diamond cubic Si, nickel interstitial defect neighboring a substitutional aluminum impurity, charge 0, spin 1/2, about Cs symmetry, nucleus: Si with 1 Ni at 2.32 Å and 4 Si at 2.35 to 2.45 Å, 2.32 Å from the atom with the most spin / DD-PBE0 on HSE06 geometries (remark: the isotropic part lacks core polarization) / ²⁹Si isotropic hyperfine coupling constant -6.67 MHz / anisotropic part b of the silicon-29 hyperfine interaction (where A∥ = a + 2b) -8.82 MHz
α-quartz SiO2 [P3221], C on Si's site next to interstitial Cu, charge 0, spin 1/2, about C2 symmetry, nucleus: Si with 4 O at 1.59 to 1.67 Å, 3.76 Å from the atom with the most spin, mean of 2 alike / DD-PBE0 on HSE06 geometries (remark: the isotropic part lacks core polarization) / ²⁹Si isotropic hyperfine coupling constant 0.67 MHz / anisotropic part b of the silicon-29 hyperfine interaction (where A∥ = a + 2b) -0.28 MHz
β-Si3N4, tantalum interstitial defect, charge -2, spin 1/2, about C1 symmetry, nucleus: Si with 4 N at 1.80 to 1.95 Å and 1 Ta at 2.46 Å, 2.46 Å from the atom with the most spin / r²SCAN on HSE06 geometries (remark: a lower, rearranged state exists; the isotropic part lacks core polarization) / ²⁹Si isotropic hyperfine coupling constant 27.3 MHz / anisotropic part b of the silicon-29 hyperfine interaction (where A∥ = a + 2b) 1.28 MHz
4H-SiC [P63mc], hydrogen interstitial defect neighboring phosphorus replacing carbon, 4H polytype, charge +1, spin 1/2, on the hexagonal site of C, about Cs symmetry, nucleus: Si with 3 C at 1.85 Å and 1 P at 2.15 Å, 2.48 Å from the atom with the most spin, mean of 2 alike / DD-PBE0 on HSE06 geometries (remark: this charge is never the stable one; the isotropic part lacks core polarization) / ²⁹Si isotropic hyperfine coupling constant -25.4 MHz / anisotropic part b of the silicon-29 hyperfine interaction (where A∥ = a + 2b) -2.99 MHz